Calculated properties

crystal  space group  theory  energy relative to the R-3m phase [meV per atom]
silicon phosphide (SiP)  R3m  rev-vdW-DF2  -1.95